Computed values

Within r²SCAN, LaIrSi-type BaPtAs is found to have a heat of formation of -1.16 eV per atom.
La8Zn7C8Bi (#8) was studied in r²SCAN, where its heat of formation equals -0.39 eV per atom.